Formula, Symmetry, Method, Remark, Result
RhSnAs, "P2₁/c, monoclinic", hybrid DFT (HSE06), -, computed electronic band gap Eg with SOC included 0.00 eV
Nb₂Mo₂C₃, "C2/m, monoclinic", DFT (r2SCAN), -, Nb-4d N(EF) per eV per Nb atom 0.58; Mo-4d N(EF) per eV per Mo atom 0.83; C-2p N(EF) per eV per C atom 0.11
UBC, Cmcm, DFT (r2SCAN), -, "resistivity × MFP, worst axis 26.8 ×10⁻¹⁶ Ω m²"
LiMn(SO4)(OH), P21/c, r2SCAN+U, -, "mh* along c 6.3 m_0; m*h,b 18 m_0"
Sr₃(SeO₃)₂Cl₂, "C2, monoclinic", r2SCAN with spin–orbit coupling, -, spin-orbit-induced spin splitting in the valence band 0.00 meV; SOC-induced conduction-band spin splitting 4 meV
ScRh₃Ga₂, "Cmmm, orthorhombic", DFT (r2SCAN), -, average QTAIM charge of Sc 1.57 e; average QTAIM charge of Rh -0.85 e; average QTAIM charge of Ga 0.49 e
MgPdSn₂, "Cmcm, orthorhombic", DFT (r2SCAN), -, CIELAB lightness L* 83; CIELAB a* 0.00; CIE b* -1; C* (CIELAB color) 1
CaAl₂(NH₂)₈, "Pc, monoclinic", r2SCAN+rVV10, -, in-plane electron effective mass 0.48 m_0; electron effective mass for density of states calculations 0.48 m_0; effective density of states in the conduction band at 300 K 8.4e+18 cm^-3; energy distance from the lowest conduction band to the next 0.89 eV; mh 3.9 m_0; in-plane mh* 2.7 m_0
SrZnAl, "C2/m, monoclinic", DFT (r2SCAN), -, G 25.0 GPa; Young's modulus 62.2 GPa; transverse contraction ratio 0.24; theoretical density 4.08 g/cm³; bulk modulus (K) 38.5 GPa; AU 1.7
NaCoF₆, "R3̄m, rhombohedral", r2SCAN+U shifted to the HSE06 gap, -, "E_onset (direct absorption, α = 1/μm) 2.89 eV; computed optical absorption onset relative to Eg 0.16 eV; E_onset (direct absorption, α = 10/μm) 3.19 eV; direct contribution to the absorption coefficient at 589 nm 0.00 per μm; theoretical maximum power conversion efficiency of a 0.5 μm thick solar cell from direct absorption 5.6 %"
InSe₃, "P1, triclinic", r2SCAN+rVV10, -, electron effective mass at 13° from [101̄] 0.29 m_0; electron effective mass at 22° from [111] 0.49 m_0; electron effective mass at 21° from [011̄] 0.61 m_0
AlMoSbO6, P-31c, DFT (r2SCAN), -, electron eff. mass (ab plane) 14 m_0; conduction-band effective mass along c 6.2 m_0
AgMn(PO4)2, C2/m, r2SCAN+U, elastically unstable, elastic stiffness constant C44 -35.3 GPa; elastic stiffness constant C55 79.4 GPa; elastic stiffness constant C66 46.2 GPa; elastic stiffness constant C15 43.0 GPa; elastic stiffness constant C25 23.7 GPa; elastic stiffness constant C35 25.8 GPa
FeWCl₅, "C2/c, monoclinic", r2SCAN+U+rVV10, -, Fe 3d orbital occupancy per atom 6.2; VBM-referenced center of mass of the occupied Fe 3d partial DOS -3.76 eV; W 5d orbital occupancy per atom 4.4; VBM-referenced center of mass of the occupied W 5d partial DOS -2.77 eV; Cl 3p orbital occupancy per atom 5.5; VBM-referenced center of mass of the occupied Cl 3p partial DOS -3.15 eV
Ba₅RhIn, "C2/c, monoclinic", DFT (r2SCAN), -, "relative change in magnetic moment per unit volumetric strain, (dM/M)/(dV/V) -0.07; bulk modulus (K) 13.6 GPa"
Sc2MnFe3, P63/mmc, DFT (r2SCAN), -, magnetic moment per atom 0.00 μB per atom
Sc2MgPd4Ga, R-3m, DFT (r2SCAN), -, "optical dielectric constant (real part, 633 nm) -2.9; imaginary part of the dielectric function at 633 nm 5.7"
NaPtCd₂, "Fm3̄m, cubic", DFT (r2SCAN), -, density of states at the Fermi level with spin-orbit coupling 0.34 per eV per atom
Rh5GeB2, Immm, DFT (r2SCAN), -, bare plasma frequency ωpl 3.42 eV; root mean square (RMS) electron velocity on the Fermi surface 3.35 ×10⁵ m/s; figure of merit ρ0λ 15.0 ×10⁻¹⁶ Ω m²; minimum plasma energy ħω_p 2.71 eV; maximum Drude plasma frequency 4.13 eV; ρ × λ (best axis) 11.2 ×10⁻¹⁶ Ω m²
SrMg₉Zn₂, "I4₁/amd, tetragonal", DFT (r2SCAN), -, hyperbolic window width 0.00 eV; average interband contribution to Im(ε) in the 800–2500 nm range 78
Cu₂F₃, "Imm2, orthorhombic", DFT (r2SCAN), -, G 13.2 GPa; Young's modulus 35.4 GPa; transverse contraction ratio 0.35; theoretical density 4.95 g/cm³; bulk modulus (K) 37.3 GPa; AU 2.8
Rb2KTlI4, P2/m, r2SCAN+rVV10, -, electron effective mass for density of states calculations 0.77 m_0; effective density of states in the conduction band at 300 K 1.7e+19 cm^-3; energy distance from the lowest conduction band to the next 0.62 eV; mh 3.8 m_0; DOS effective mass m*_DOS (holes) 6.3 m_0; valence-band effective DOS at 300 K 3.9e+20 cm^-3
BaMgInSn2, I-4m2, DFT (r2SCAN), -, V/N 30.4 Å3/atom
RbTl₂CrCl₆, "P2₁/c, monoclinic", r2SCAN+U+rVV10, -, average QTAIM charge of Rb 0.86 e; average QTAIM charge of Tl 0.75 e; average QTAIM charge of Cr 1.68 e; average QTAIM charge of Cl -0.68 e
Hf3Fe2Zn3, P-62m, DFT (r2SCAN), -, principal EFG component Vzz at the Hf site 25.2 ×10²¹ V/m²; ηQ(Hf) 0.12; absolute value of eQV_zz/h at the hafnium nucleus 2054 MHz; highest zero-field quadrupole resonance frequency of the Hf nuclei 439 MHz; principal EFG component Vzz at the Fe site 0.08 ×10²¹ V/m²; ηQ(Fe) 0.00
KSiSe3, P-1, r2SCAN+rVV10, -, hole effective mass at 23° from the normal to the bc plane 0.58 m_0; effective hole mass 20° away from the [101̄] direction 2.1 m_0; effective hole mass 7° away from the [11̄1] direction 4.7 m_0
Sr₂InGeSe₅, "Cmc2₁, orthorhombic", hybrid DFT (HSE06), -, computed electronic band gap Eg with SOC included 0.00 eV
Nb₁₄WRh, "Cmmm, orthorhombic", DFT (r2SCAN), -, unscreened plasma energy of the conduction electrons 6.02 eV; smallest eigenvalue of the unscreened plasma frequency tensor 5.16 eV; lowest plasmon energy ħω_pl 10.98 eV; Q_LSP (−ε′/ε″) at 633 nm 0.30; opaque-surface solar absorptance α_sol 30 %; visible light transmittance of a 10 nm film 18 %
LaMgPdSn₂, "I4̄m2, tetragonal", DFT (r2SCAN), -, bare plasma frequency ωpl 3.57 eV; root mean square (RMS) electron velocity on the Fermi surface 6.64 ×10⁵ m/s; figure of merit ρ0λ 27.0 ×10⁻¹⁶ Ω m²; minimum plasma energy ħω_p 3.01 eV; maximum Drude plasma frequency 3.82 eV; ρ × λ (best axis) 25.2 ×10⁻¹⁶ Ω m²
BaIr₂In₉, "P6/mmm, hexagonal", DFT (r2SCAN), -, NN Ir–In separation 2.57 Å; NN Ba–In separation 3.87 Å
CaPdCd, "Pnma, orthorhombic", DFT (r2SCAN), -, NN Pd–Cd separation 2.77 Å; NN Ca–Pd separation 3.08 Å
Na₂Sc₂TiS₆, "C2/m, monoclinic", DFT (r2SCAN), -, average electron effective mass 1.40 m_0